Computed values

- Ca2Mg (space group Cmcm): DFT-r2SCAN net magnetic moment 0.05 μB per atom
- V2FeCaBa2F14 (space group C2/c, no. 15): r2SCAN+U net magnetic moment 0.00 μB per atom
- WK3F7 (space group Cm, no. 8): r2SCAN+U net magnetic moment 0.18 μB per atom
- In5Pd2Zr4 (space group P2/m, no. 10): DFT-r2SCAN net magnetic moment 0.00 μB per atom
- Ru3MoNb4 (space group Pmmm, no. 47): DFT-r2SCAN net magnetic moment 0.03 μB per atom
- Ti3Fe8Ge (space group R3m): DFT-r2SCAN net magnetic moment 1.27 μB per atom
- Zn2NiY8 (space group C2/m, no. 12): DFT-r2SCAN net magnetic moment 0.00 μB per atom
- Ni4NaS2 (space group Cmmm, no. 65): DFT-r2SCAN net magnetic moment 0.00 μB per atom
- MgFe2PdO6 (space group R3): r2SCAN+U net magnetic moment 0.00 μB per atom
- SnInNi3S2 (space group R-3m, no. 166): DFT-r2SCAN net magnetic moment 0.04 μB per atom
- cubic perovskite EuLiH3: DFT-r2SCAN net magnetic moment 1.40 μB per atom
- CsAgPuCl5 (space group C2/c): r2SCAN+rVV10 net magnetic moment 0.62 μB per atom